Calculations on NaCl-type ZrAs ((001)-plane biaxial strain: +0.5%) with PBEsol (remark: doubtful) yield an energy relative to the unstrained cell of 0.969 meV/atom. Calculations on Hf1 O6 Pb2 Ti1 (P4/mmm) with SevenNet-0+D3(BJ) (machine-learned potential) yield a formation energy of -2.50 eV/atom.